[r2SCAN+rVV10] clean Cu(111) surface, surface Cu atom (bonded to 9 Cu, and to C of the adsorbate; 0.1 Å above the adsorbate-free surface's top heavy atom; one of 3 alike) beside the adsorbed product of the step Pt(MeCp)Me3 → Pt(MeCp)Me2* + Me*, θ = 1.14 nm⁻² (remark: the product may have lower forms): minimum Cu–Cu bond length = 2.48 Å, maximum Cu–Cu bond length = 2.56 Å, r(Cu_surf–C_ads) = 2.25 Å